{"compound": "AlH3(N(CH3)3) adsorbed on Mo(110) precovered with 5.3 I per nm²", "system": "supercell area of 1.12 nm²", "method": "rev-vdW-DF2", "remark": "this method missed its lab check on clean surfaces; it may split as it lands", "adsorption energy (negative if bound) [eV]": -2.44}
{"compound": "the gas-phase ligand exchange GeH4 + Al(CH3)2Cl → GeH3Cl + AlH(CH3)2", "method": "transition-state theory with Eckart tunneling on PBE0-D3(BJ)//ωB97X-D3(BJ)", "remark": "not checked against measurements", "log10 of the rate constant in cm³ molecule⁻¹ s⁻¹ (100 °C, high-pressure limit)": -26.5, "log10 of the rate constant in cm³ molecule⁻¹ s⁻¹ (200 °C, high-pressure limit)": -23.7, "log10 of the rate constant in cm³ molecule⁻¹ s⁻¹ (300 °C, high-pressure limit)": -21.8, "log10 of the rate constant in cm³ molecule⁻¹ s⁻¹ (400 °C, high-pressure limit)": -20.5}
{"compound": "the reaction SiHCH3* → SiCH3* + H* on Si/Ti-terminated C54-TiSi2(131) (axes a < b < c)", "method": "optB88-vdW//rev-vdW-DF2", "remark": "the same calculation in rev-vdW-DF2 missed its lab check", "activation barrier from the adsorbed reactant [eV]": 0.36}
{"compound": "the reaction cyclo[C(CH2CH3)CH2CH2CH2CH2]* → cyclo[C(CH2CH3)CH2CH2CH2CH]* + H* on Ir(100)", "method": "harmonic transition-state theory on optB88-vdW//rev-vdW-DF2", "remark": "the same calculation in rev-vdW-DF2 missed its lab check on barriers", "log10 of the forward rate constant in s⁻¹ (200 °C)": 10.7, "log10 of the forward rate constant in s⁻¹ (300 °C)": 11.1, "log10 of the forward rate constant in s⁻¹ (400 °C)": 11.4, "log10 of the backward rate constant in s⁻¹ (300 °C, per site at unit coverages)": 4.4}
{"compound": "α-cristobalite SiO2(101) slab with single (Q3) silanols at a coverage of 4.9 nm⁻²", "system": "O atom (in a molecule with no bond to the surface; bonded to C and Sb; accepting an H bond from O; one of 3 alike) of intact adsorbed Sb(OEt)3, coverage = 0.61/nm2", "method": "PBEsol ΔSCF on r2SCAN+rVV10 geometries", "remark": "not checked against measurements; less sure, as electrons probably drifted into a level that the hole pulls down", "core-level O 1s binding-energy shift (relative to O bonded to C and Sb in gaseous Sb(OEt)3) [eV]": 0.15}
{"compound": "dissociation step *cyclo[CH(SiI2)CHCHCHCH] → *C5H5 + *SiI2 on HfSi(210) (Si-terminated, axes b < c < a)", "method": "optB88-vdW//rev-vdW-DF2", "remark": "not checked against measurements", "reaction energy (each species adsorbed separately) [eV]": -0.39}
{"compound": "pristine TiN(100)", "system": "Cl atom (bonded to W, and to Ti of the surface; Cl-W 2.41 Å, Cl-surface Ti 2.43 Å; one of 2 alike) of intact adsorbed WOCl4, coverage = 0.86/nm2", "method": "RPBE ΔSCF on r2SCAN+rVV10 geometries", "remark": "its lab check passed, but had no case like this", "core-level Cl 2p3/2 binding energy (from the Fermi level, calibrated to one measured line) [eV]": 199.33}
{"compound": "CH2CHCH adsorbed on Al/Rh-terminated RhAl(110) precovered with 11.9 Al per nm²", "system": "1.01 nm² cell", "method": "RPBE//rev-vdW-DF2", "remark": "the same calculation in rev-vdW-DF2 missed its lab check on clean surfaces", "formation energy (against CH4(g) and H2(g)) [eV]": 3.65, "change in adsorption energy from the clean surface (positive if weaker) [eV]": -0.65}
{"compound": "m-zirconia", "system": "C_O, O site, CN = 3 (Zr), d_avg = 2.09 Å, M = 2 μB (q = +2), 1 μB (q = +1), metastable at q = +1", "method": "DD-r2SCAN", "remark": "one charge is never the lowest (negative U); the spin is unsure; from an extrapolated curve; such barriers missed their lab check, and real ones can be far lower", "classical capture barrier from the configuration-coordinate curves (electron capture at charge +2) [eV]": 0.64}
{"compound": "amorphous In-Ga-Zn oxide (In:Ga:Zn = 1:4:1)", "system": "Ga atom (bonded to 5 O; 3.81 Å from the defect) at interstitial H (charge -1; as a hydroxyl; nearest metals Ga at 2.3 Å, Zn at 2.6 Å, Ga at 2.6 Å, In at 2.8 Å and Zn at 2.9 Å)", "method": "HSE06 on r2SCAN geometries", "remark": "such values missed their lab check; a learned potential made the glass; metals trap two of the electrons, and in HSE06 such forms are almost never as stable as charge +1; includes a lasting rearrangement of the glass", "quadrupole coupling C_Q of ⁷¹Ga [MHz]": -10.5}
{"compound": "the gas-phase dissociative ionization e⁻ + W(CO)5(PMe3) → W(CO)4(PMe3)⁺ + CO + 2 e⁻", "method": "PBE0-D3(BJ)//ωB97X-D3(BJ)", "remark": "not checked against measurements", "thermochemical threshold energy at 0 K [eV]": 9.40}
{"compound": "short-circuited CoSi2/o-Hf0.5Zr0.5O2/CoSi2 heterostructure (polar Pca2_1 phase, Si-terminated electrodes, all layers (001)-oriented)", "system": "8 cation planes thick, ordered alloy, fluorite-type CoSi2 strained to fit the film, abrupt single-domain model, polarization counted from cubic fluorite, with 1/2 F added for each outermost cation at its top interface", "method": "LDA on r2SCAN+rVV10 geometries", "remark": "not checked against measurements; the electrode is strained by up to 5.1%; an electrode reconstructed", "difference between the polarities in the two interfaces' mean electron barrier (polarized up minus down) [eV]": -0.02, "energy difference between the polarities (polarized up minus down) [J/m²]": 0.47}